DFT results

HCO* → CO* + H* on Ru(0001) by r2SCAN+rVV10//rev-vdW-DF2 (remark: not checked against measurements) => reaction energy (each species adsorbed separately) -1.10 eV
CH3CCHC(CH2)O* → CH2CCHC(CH2)O* + H* on Mo(110) by rev-vdW-DF2 (remark: not checked against measurements) => reaction energy (each species adsorbed separately) -0.17 eV
SiO2 with an amorphous structure, reaction Si-O + HBr → Si-Br + H-O of one molecule with one Si-O bond, lowest identified by screening such bonds by PBE0-D3(BJ) on r2SCAN+rVV10 geometries (remark: the same calculation in r2SCAN+rVV10 missed its lab check on reaction energies; a learned potential made the glass) => reaction energy (from the free gas and the empty glass, negative if favourable) -0.43 eV